orthorhombic BaTiO3, -2.4% uniaxial strain along [100] by DFT-HSE06 => calculated minimum vertical band gap 4.729 eV [experiment: unstrained BaTiO3 (P4mm): smallest direct gap 3.05 eV (298 K, optical absorption)]
Sc2GaN3 in P3m1, on the lattice of In2GaN3 by DFT-PBE => calculated minimum vertical band gap 2.005 eV
Ba2ZnN2 in No. 139, -2% biaxial strain in the (100) plane by PBE0@PBE => calculated minimum vertical band gap 1.774 eV
In4GaAl2P7 in R3m by PBE+D2 => calculated minimum vertical band gap 0.729 eV
Zn3CS in R32 by HSE06@PBE => calculated minimum vertical band gap 2.322 eV
Hf2ZrTiS8 in No. 10 by r2SCAN+rVV10 => calculated minimum vertical band gap 0.865 eV
CdTe by DFT-PBEsol => calculated minimum vertical band gap 0.623 eV [experiment: band gap 1.5 eV (bulk)]
SnWO5 in Cc by DFT-r2SCAN => calculated minimum vertical band gap 1.918 eV